DFT results

tantalum oxide (Ta2O5) in Pmmn, #59, biaxially strained by +1.2% in the (001) plane; PBEsol; theoretical bandgap 2.08 eV; vs experiment: unstrained Ta2O5 (phase not stated): band gap 4.0 eV